Calculated properties

(100) germanium with a 2×1 dimer reconstruction and every dimer atom singly H-terminated, etch step (*Ge)2(*GeH)GeCl + HF(g) → (*Ge)2GeClF + *GeH2 (HF breaking the Ge-Ge dimer bond), simulation box with 1.28 nm² in-plane area
functional: RPBE//r2SCAN+rVV10
remark: r2SCAN+rVV10 missed its lab check on barriers
activation barrier (from the adsorbed state): 1.59 eV
transition-state energy (relative to the separated reactants): 1.48 eV
reverse barrier: 1.38 eV

hydroxylated TiO₂ (anatase) (001), 4.7 terminal OH/nm^2, reaction O-H* + TiCp(OMe)3 → O-Ti(C5H5)(OMe)2* + MeOH (first ligand exchange), slab model with a 1.28 nm² lateral cell
functional: rev-vdW-DF2//r2SCAN+rVV10
remark: r2SCAN+rVV10 missed its lab check on barriers; a higher saddle may lie on the way; a lower path may exist
activation barrier (from the adsorbed state): 0.27 eV
transition-state energy (relative to the separated reactants): -0.57 eV
reverse barrier (from the adsorbed products): 0.23 eV
overall barrier (largest rise from any state to a later one, desorption included): 0.36 eV

β-Si3N4(10-10) with 4.5 NH2 and 4.5 NH per nm², etch step (*N)SiF3 + HF(g) → *NH + SiF4(g) (HF breaking the last Si-N back bond, with a neighbouring group of the surface as the proton's relay; once the site has reacted with 2 HF; the site also has a dative bond to *NH2), 1.32 nm² cell
functional: HSE06-D3(BJ)//r2SCAN+rVV10 with a CCSD(T) cluster correction
remark: r2SCAN+rVV10 missed its lab check on barriers
activation barrier (from the adsorbed state): 1.58 eV
transition-state energy (relative to the separated reactants): 0.83 eV
reverse barrier (from the adsorbed products): 1.68 eV
overall barrier (largest rise from any state to a later one, desorption included): 1.58 eV

single-silanol-terminated (101) surface of α-cristobalite SiO₂ with a hydroxyl density of 4.9 nm⁻², etch step (*CH2)SiF3 + HF(g) + H2O(g) → *CH3 + H2O(g) + SiF4(g) (HF breaking the last Si-C back bond, with H2O as the proton's relay), simulation box with 1.63 nm² in-plane area
functional: HSE06-D3(BJ)//r2SCAN+rVV10
remark: r2SCAN+rVV10 missed its lab check on barriers
activation barrier (from the adsorbed state): 1.94 eV
transition-state energy (relative to the separated reactants): 0.54 eV
reverse barrier (from the adsorbed products): 2.15 eV

(100) silicon with a 2×1 dimer reconstruction and every dimer atom singly H-terminated, etch step (*Si)2(*SiH)SiF + HF(g) + H2O(g) → (*Si)(*SiH)SiF2 + *SiH + H2O(g) (HF breaking the Si-Si back bond, with H2O as the proton's relay; doped with As; As in place of a subsurface Si, two bonds from the site), simulation box with 1.18 nm² in-plane area
functional: HSE06-D3(BJ)//r2SCAN+rVV10
remark: r2SCAN+rVV10 missed its lab check on barriers; a lower path may exist; a state is metallic, and so sensitive to the k-mesh; for very heavy doping, and the dopant's effect is uncertain by about 0.1 eV; its electronic state is in doubt
activation barrier (from the adsorbed state): 1.56 eV
transition-state energy (relative to the separated reactants): 0.72 eV
reverse barrier (from the adsorbed products): 1.62 eV

hydroxylated α-Al2O3(0001), with 5.1 terminal OH and 5.1 bridging OH per nm², reaction O-H* + MgCp2 → O-Mg(C5H5)* + CpH (first ligand exchange), 1.37 nm² cell
functional: r2SCAN+rVV10
remark: this method missed its lab check on barriers; other bonds change too
activation barrier (from the adsorbed state): 0.63 eV
transition-state energy (relative to the separated reactants): -0.90 eV
reverse barrier (from the adsorbed products): 0.94 eV

GaAs(110) surface without adsorbates, reaction NH2N(CH3)2(g) → NH2* + N(CH3)2* (dissociative adsorption; NH2 goes to the As atom and N(CH3)2 to the Ga atom) at two bonded surface atoms (bare Ga and bare As), slab model with a 1.35 nm² lateral cell
functional: HSE06-D3(BJ)//r2SCAN+rVV10
remark: r2SCAN+rVV10 missed its lab check on barriers; a spin crossing wasn't calculated
activation barrier (from the adsorbed state): 1.95 eV
transition-state energy (relative to the separated reactants): 0.44 eV
reverse barrier: 1.68 eV

hydrogen-terminated Si(001)-2×1 surface, reaction GeH3(g) + H* → GeH4(g) (abstraction by a radical) at a surface Ge atom next to Si, simulation box cross-sectional area: 2.36 nm2
functional: rev-vdW-DF2//r2SCAN+rVV10
remark: r2SCAN+rVV10 missed its lab check on barriers; a barrierless path may exist
activation barrier (from the adsorbed state): 0.00 eV
transition-state energy (relative to the separated reactants): -0.23 eV
reverse barrier (from the adsorbed products): 0.54 eV
overall barrier (largest rise from any state to a later one, desorption included): 0.18 eV

bare m-HfO₂(-111) surface, ligand transfer O* + SOF2 → O-SOF* + F*, which hands F to a top Hf atom (originally bonded to 6 O), periodic surface cell, 1.31 nm² in area
functional: ωB97M-V//r2SCAN+rVV10
remark: not checked against measurements
activation barrier (from the adsorbed state): 0.06 eV
transition-state energy (relative to the separated reactants): -1.00 eV
reverse barrier: 1.76 eV
overall barrier (largest rise from any state to a later one): 0.06 eV

clean InN(10-10), reaction N2H4(g) → NH2* + NH2* (dissociative adsorption; NH2 goes to the N atom and NH2 to the In atom) at two top atoms that face each other across a trough (bare In and bare N), 1.61 nm² cell
functional: rev-vdW-DF2//r2SCAN+rVV10
remark: r2SCAN+rVV10 missed its lab check on barriers; a barrierless path may exist
activation barrier (from the adsorbed state): 1.89 eV
transition-state energy (relative to the separated reactants): 0.15 eV
reverse barrier: 1.96 eV